DFT results

Task: estimate the r2SCAN meta-GGA result for a (11-20)-oriented surface of BaPt3 [R-3m] (4.5 Å film).
Answer: surface energy γ 1.4 J m⁻²

Q: What does PET-MAD-S 1.6 (machine-learned potential) give for a (110)-oriented surface of VW2Si6 [I4/mmm] (4.5 Å film)?
A: The surface energy γ is 2.3 J m⁻².